Formula & Space group & System & Functional & Remark & Result \\
\hline
MgIrRuNiC & Pmmm & - & PBEsol+SOC & - & density of states N(E) averaged over approximately E$_F$ ± 0.2 eV 0.857 states/eV per atom \\
W$_2$Co$_3$Al$_3$ & P4mm & in the unit cell of Ti$_2$Co$_3$Al$_3$ & revTPSS & - & density of states N(E) averaged over approximately E$_F$ ± 0.2 eV 0.814 states/eV per atom \\
La$_2$VNiO$_6$ & R$\bar{3}$ & (0001) plane strained biaxially by +0.5% & GGA-PBEsol & not the ground state & density of states N(E) averaged over approximately E$_F$ ± 0.2 eV 0.556 states/eV per atom; spin polarization near E$_F$ 37.81 %; maximum atom-resolved spin moment 1.352 Bohr magnetons; energy relative to the unstrained structure 0.429 meV/atom; direction-averaged in-plane stress σ$_{ip}$ (positive for tension) 1.502 GPa \\
La$_2$Ru$_3$CoIn$_4$ & P$\bar{4}$m2 & - & optB88-vdW & - & density of states N(E) averaged over approximately E$_F$ ± 0.2 eV 0.717 states/eV per atom \\
Ag2SrO2 & P-3m1 & - & mBEEF & - & density of states N(E) averaged over approximately E$_F$ ± 0.2 eV 0.425 states/eV per atom \\
V$_3$Te$_2$Se$_4$ & Cm & +1% [010] uniaxial strain & r²SCAN+D3(BJ) & - & density of states N(E) averaged over approximately E$_F$ ± 0.2 eV 0.479 states/eV per atom; energy relative to the unstrained structure 0.497 meV/atom; uniaxial tensile stress (negative in compression) 1.039 GPa \\
CuSbTe & Pmn2$_1$ & - & r²SCAN & - & density of states N(E) averaged over approximately E$_F$ ± 0.2 eV 0.363 states/eV per atom \\
IrNiGe$_2$Si$_2$ & R$\bar{3}$m & - & GGA-PBEsol & - & density of states N(E) averaged over approximately E$_F$ ± 0.2 eV 0.310 states/eV per atom \\
Ta3Nb7 & C2/m & -0.5% biaxial strain in the (010) plane & GGA-PBEsol & - & density of states N(E) averaged over approximately E$_F$ ± 0.2 eV 1.409 states/eV per atom; energy relative to the unstrained structure 0.578 meV/atom; direction-averaged in-plane stress σ$_{ip}$ (positive for tension) -1.177 GPa \\
Au$_5$Zn$_3$ & P4/mmm & (001) plane strained biaxially by +0.5% & GGA-PBEsol & - & density of states N(E) averaged over approximately E$_F$ ± 0.2 eV 0.233 states/eV per atom; energy relative to the unstrained structure 0.209 meV/atom; direction-averaged in-plane stress σ$_{ip}$ (positive for tension) 0.494 GPa \\
NbGe$_2$ & I4/mmm & (001) plane strained biaxially by -1.5% & r²SCAN+D3(BJ)-ATM+SOC & - & density of states N(E) averaged over approximately E$_F$ ± 0.2 eV 0.277 states/eV per atom; Fermi-surface average of v$_F$ 7.458 10⁵ m/s; energy relative to the unstrained structure 8.307 meV/atom; direction-averaged in-plane stress σ$_{ip}$ (positive for tension) -5.551 GPa \\
Ir$_4$Zn$_3$Sn & I4/mmm & - & HSE & - & density of states N(E) averaged over approximately E$_F$ ± 0.2 eV 0.187 states/eV per atom; G$_H$ 103.5 GPa; Hill-averaged Young's modulus 269.5 GPa; C11 377.9 GPa; C12 127.5 GPa; C13 173.1 GPa \\
CuV$_2$Se$_4$ & C2/m & - & GGA-PBEsol & - & density of states N(E) averaged over approximately E$_F$ ± 0.2 eV 0.705 states/eV per atom \\
SrRhIrGe2 & I-4m2 & +0.5% biaxial strain in the (110) plane & HSE & - & density of states N(E) averaged over approximately E$_F$ ± 0.2 eV 0.193 states/eV per atom \\
Pd$_2$Ni & P$\bar{3}$m1 & - & HSE & - & density of states N(E) averaged over approximately E$_F$ ± 0.2 eV 0.308 states/eV per atom; spin polarization near E$_F$ -31.13 %; maximum atom-resolved spin moment 1.439 Bohr magnetons \\
In2GaSbN4 & Amm2 & - & GGA-PBEsol & - & density of states N(E) averaged over approximately E$_F$ ± 0.2 eV 0.182 states/eV per atom \\
Au5Zn4Pb & P4/mmm & - & WC & - & density of states N(E) averaged over approximately E$_F$ ± 0.2 eV 0.277 states/eV per atom \\
Mn$_7$Ni & Pmmm & - & r²SCAN & doubtful & density of states N(E) averaged over approximately E$_F$ ± 0.2 eV 0.912 states/eV per atom; spin polarization near E$_F$ -4.50 %; maximum atom-resolved spin moment 2.772 Bohr magnetons \\
La2PdZnSb2O2 & P-4m2 & - & LAK & - & density of states N(E) averaged over approximately E$_F$ ± 0.2 eV 0.243 states/eV per atom \\
BaSrHg$_2$Sb$_2$ & P$\bar{3}$m1 & P = 4 GPa & GGA-PBEsol & - & density of states N(E) averaged over approximately E$_F$ ± 0.2 eV 0.331 states/eV per atom \\
NbNi2 & Fd-3m & +0.8% biaxial strain in the (001) plane & MN15-L & - & density of states N(E) averaged over approximately E$_F$ ± 0.2 eV 1.714 states/eV per atom \\
InGa$_3$PNAs$_2$ & Pmm2 & - & revTPSS & - & density of states N(E) averaged over approximately E$_F$ ± 0.2 eV 0.049 states/eV per atom \\
TiFeNi2 & I4/mmm & on the lattice of TiFePt2 & GGA-PBEsol & doubtful & density of states N(E) averaged over approximately E$_F$ ± 0.2 eV 0.881 states/eV per atom; Fermi-surface average of v$_F$ 2.852 10⁵ m/s; spin polarization near E$_F$ -53.19 %; G$_H$ 49.53 GPa; Hill-averaged Young's modulus 120.0 GPa; C11 103.5 GPa \\
SrEu$_4$Ag$_5$ & P4/mmm & in the unit cell of SrCa$_4$Ag$_5$ & HSE & doubtful & density of states N(E) averaged over approximately E$_F$ ± 0.2 eV 0.585 states/eV per atom \\
Cs3O4F & I4/mmm & on the lattice of Rb3O4F & WC & - & density of states N(E) averaged over approximately E$_F$ ± 0.2 eV 1.105 states/eV per atom \\
Sc$_2$ZnSb$_4$ & P$\bar{4}$m2 & (001) plane strained biaxially by +0.8% & vdW-DF2 & doubtful: the k-mesh, or the interpolation on it, may be too coarse & density of states N(E) averaged over approximately E$_F$ ± 0.2 eV 0.414 states/eV per atom \\
TaW6Co & P4/mmm & - & HSE & - & density of states N(E) averaged over approximately E$_F$ ± 0.2 eV 0.341 states/eV per atom; spin polarization near E$_F$ 13.81 %; maximum atom-resolved spin moment 2.046 Bohr magnetons \\
TiSb$_3$P & Pm & +3% [010] uniaxial strain, lateral dimensions fixed & optPBE-vdW & - & density of states N(E) averaged over approximately E$_F$ ± 0.2 eV 0.715 states/eV per atom; uniaxial tensile stress (negative in compression) 2.176 GPa \\
UPdAl & P$\bar{6}$2m & - & optB88-vdW+SOC & - & density of states N(E) averaged over approximately E$_F$ ± 0.2 eV 1.718 states/eV per atom; maximum atom-resolved spin moment 1.721 Bohr magnetons; magnitude of the largest atomic orbital magnetic moment 1.905 Bohr magnetons \\
La2Co & R-3m & on the lattice of La2Rh & DFT-LDA & - & density of states N(E) averaged over approximately E$_F$ ± 0.2 eV 1.076 states/eV per atom; Fermi-surface average of v$_F$ 3.451 10⁵ m/s \\
CsCl-type YAs & Pm-3m & - & r²SCAN & - & density of states N(E) averaged over approximately E$_F$ ± 0.2 eV 0.382 states/eV per atom; Fermi-surface average of v$_F$ 4.091 10⁵ m/s \\
Ga$_2$B$_2$NAs$_3$ & Amm2 & - & GGA-PBEsol & - & density of states N(E) averaged over approximately E$_F$ ± 0.2 eV 0.145 states/eV per atom \\